With r2SCAN meta-GGA, we obtain for N substituting for Si at the 30° Si-core basal Shockley partial in hexagonal SiC (#186) (4H polytype, Burgers vector 1/3⟨1-100⟩, line along ⟨11-20⟩, glide plane (0001), core structure: glide set, with its core atoms paired along the line, one defect per 12.3 Å of line) (remark: this method missed its lab check in Si) a binding energy to the dislocation (positive = attractive) at a Fermi level 0.44 eV above the VBM of 2.92 eV and a binding energy to the dislocation (positive = attractive) at a Fermi level 2.44 eV above the VBM of 3.45 eV.